| compound | space group | functional | total DOS at the Fermi energy calculated with SOC [per eV per atom] |
|---|---|---|---|
| tetragonal Ti2TaGe | P4/mmm, No. 123 | r2SCAN meta-GGA | 0.77 |